First-principles data

At the r2SCAN+rVV10 level, MnSnTaS6 (P3m1, No. 156) shows a density of states within about 0.2 eV of the Fermi level of 0.280 states/eV per atom, a spin polarisation near the Fermi level of 24.22 % and a largest spin moment on one atom of 3.261 μB. At the DFT-r2SCAN level, BaSr4N2S2 (C2/m, No. 12) shows a volume of 26.1 Å³/atom. At the DFT-r2SCAN level, Ba3MgO (Pm-3m, No. 221) (under biaxial strain of -2% in the (001) plane) shows a lowest optical phonon at the zone centre (negative if imaginary) of -66.34 cm⁻¹. At the DFT-r2SCAN level, VFeCoGe (F-43m, No. 216) shows a volume of 11.8 Å³/atom.